DFT results

| formula | case | method | remark | zinc-67 quadrupolar coupling C_Q [MHz] |
|---|---|---|---|---|
| amorphous indium-zinc oxide (1:2 In:Zn) | Zn atom (bonded to 4 O; 3.64 Å from the defect) at interstitial H (charge +1; as a hydroxyl; nearest metals Zn at 2.4 Å, Zn at 2.6 Å, Zn at 2.6 Å, Zn at 2.6 Å and Zn at 2.7 Å) | LAK on r2SCAN geometries | such values missed their lab check; a learned potential made the glass; the structure isn't a minimum in HSE06 | -9.3 |
| amorphous InGaZnO$_{4}$ cooled from the melt at 270 K/ps | Zn atom (bonded to 4 O at 1.90 to 2.11 Å) (the higher in coupling of 2 such), no defects, quench #2 | LAK on r2SCAN geometries | such values missed their lab check; a learned potential made the glass | 39.9 |
| amorphous In-Zn oxide (In:Zn = 1:3) | Zn atom (bonded to 4 O; 2.56 Å from the defect) at interstitial H (charge -1; as a hydroxyl; nearest metals In at 2.4 Å, Zn at 2.5 Å, Zn at 2.6 Å, Zn at 2.8 Å and Zn at 2.9 Å) | HSE06 on r2SCAN geometries | such values missed their lab check; a learned potential made the glass; it may ionize in a larger cell; metals trap two of the electrons, and in HSE06 such forms are almost never as stable as charge +1; includes a lasting rearrangement of the glass | 21.9 |
| amorphous In-Ga-Zn oxide (In:Ga:Zn = 2:1:1) | Zn atom (bonded to 3 O at 1.87 to 2.03 Å), defect-free, quenched sample 2 | r2SCAN with semicore states | such values missed their lab check; a learned potential made the glass | 49.3 |